Calculated properties

Compound  Space group  System  Functional  Remark  Result
tetragonal Mn₃Sr₂As₂O₂(001) surface  I4/mmm  Sr-terminated, with MnO₂ beneath  r²SCAN  -  electron work function 2.8 eV
orthorhombic ZnGeN2  Pna21  Sm on Zn's site  r2SCAN with HSE06 band edges  4f levels left out  (+/0) donor level above the valence band 3.22 eV; donor ionization energy (+/0) 0.03 eV
tetragonal MnWTa₄(110) surface  P4/mmm  MnWTa4-terminated, with MnWTa4 beneath  r²SCAN  -  surface formation energy 2.9 J m⁻²
alpha-Al₂O₃  R3̄c  carbon-copper pair (C_{O}–Cuᵢ)  r²SCAN  the host may rearrange around C_O–Cu_i(+3); a level of C_O–Cu_i may be missing  metastable (3+/2+) triple donor level above the valence band 0.95 eV